Simulation summary

With r2SCAN+rVV10, we obtain for Hf(NMe2)4 adsorbed on a free monolayer of h-BN (coverage 0.74 per nm², intact) a shortest nonbonded distance from adsorbate Hf to surface N of 4.03 Å and a largest change in Hf-N bond length on adsorption of 0.012 Å.